Simulation summary

compound  case  theory  remark  quadrupole coupling C_Q of ¹⁷O [MHz]  field-gradient asymmetry η
amorphous InGaZnO4 of low density (5.24 g/cm³)  O atom (of a hydroxyl; neighbours Ga at 2.02 Å (which has 5 O), In at 2.06 Å (5 O); H at 0.981 Å; 0.98 Å from the defect) at interstitial H (charge +1; as a hydroxyl; nearest metals Ga at 2.5 Å, Ga at 2.6 Å, Zn at 2.6 Å, In at 2.7 Å and Ga at 2.9 Å)  LAK on r2SCAN geometries  such values missed their lab check; a learned potential made the glass; the sign means little, as η is near 1  -5.46  0.81